Computed values

Crystal & Space group & Method & Average volume per atom [A^3/atom] \\
\hline
Ca$_{2}$N$_{2}$Pt & I4/mmm & r2SCAN & 16 \\